Calculated properties

| Compound | Symmetry | Method | Remark | Formation energy per atom [eV atom⁻¹] |
|---|---|---|---|---|
| Ta2Sn | I4/mmm | DFT-PBEsol | - | -0.06 |
| Rb2Li2SeTe | P4mm | PET-OMAD-S (machine-learned potential) | - | -1.12 |
| ZrTiGeS6 | P3m1 | r2SCAN+D3(BJ) | - | -1.25 |
| Na2CN2 | C2/m | RPA@r2SCAN | - | -0.53 |
| GePb2C2Sn | P3m1 | PET-OMat-S (machine-learned potential) | - | 0.95 |
| ordered HgS0.8Se0.2 | I4/mmm | AM05 | - | 0.01 |
| GaAl3N3As | P3m1 | r2SCAN+rVV10 | - | -1.04 |
| Hf2MoSb | P4/mmm | DFT-r2SCAN | - | -0.34 |
| GeSi8C | R3m | DFT (LDA) | doubtful: it includes the strain energy of another functional's geometry | 0.21 |
| ScAgSn | P63mc | r2SCAN+SOC | - | -0.52 |
| CdHgZn2S4 | P-42m | SOGGA | - | -0.56 |
| PdCuMg2 | P4/mmm | PET-OMAD-S (machine-learned potential) | - | -0.38 |
| FeAu2Sb | I4/mmm | DFT-r2SCAN | not the ground state | 0.26 |
| Sr2IrAgC | P4/mmm | DFT-PBEsol | - | -0.18 |
| Mo3Rh | Immm | DFT-r2SCAN | - | 0.10 |
| W2Mo2Ir3Pt | Cmm2 | DFT-PBEsol | - | -0.34 |
| PdAg | Pmmn | r2SCAN-L | - | -0.06 |
| Pb3SnSe4 | C2/m | DFT-PBEsol | - | -0.52 |
| Li2CdI4 | I-42m | PET-OMat-S (machine-learned potential) | - | -1.08 |
| SrCuGe2 | R-3m | DFT-PBEsol | - | -0.38 |
| Cu3AgGe2S4Te2 | P1 | MACE-MPA-0 (machine-learned potential) | - | -0.23 |
| Y2Ti2GeSi | P4mm | DFT-PBEsol | - | -0.74 |
| WVGeSi3 | Amm2 | DFT-PBEsol | - | -0.39 |
| K2GeSeTe | P21/m | r2SCAN+rVV10 | - | -0.87 |